Calculated properties

Compound  System  Method  Remark  Result
pristine copper (111) substrate  N atom (bonded to N and C, and to Cu of the surface) of intact adsorbed benzotriazole, areal coverage of 1.14 per square nanometer  r2SCAN ΔSCF on r2SCAN+rVV10 geometries  its lab check passed, but had no case like this  N 1s XPS peak position on a Fermi-referenced binding-energy scale calibrated with one measured line 399.43 eV
rutile TiO₂ with 1 Ti replaced by Ga and 1 by Ta in a supercell of 8 formula units  energetically preferred among the configurations studied, no residual stress, space group No. 8 (Cm), a ≤ b (ideal rutile host axes), monodomain at 0 K with strain held fixed  LDA  the same calculation in r2SCAN+rVV10 missed its lab check; the cell is polar, so this may be a frozen ferroelectric's response; undoped rutile TiO2 comes out much too soft  minimum eigenvalue of the total (electronic + ionic) dielectric tensor 101; second-largest eigenvalue of the total (electronic + ionic) dielectric tensor 105; largest eigenvalue of the static dielectric tensor 158